Calculated properties

compound & method & remark & segregation energy referenced to the identical defect in bulk IrAl (negative values favor segregation) [eV] \\
\hline
diffusion of the interstitial H along the Σ3 (111)[1-10] symmetric tilt grain boundary in CsCl-type IrAl & r2SCAN meta-GGA & not checked against measurements & -1.62 \\